Simulation summary

Calculations on TiCoGe in Pnma with DFT (r2SCAN) yield a bulk modulus B$_0$ of 158 GPa.

Calculations on MgInSbTe in Pmn2$_1$ with r2SCAN+rVV10 yield a bulk modulus B$_0$ of 41 GPa.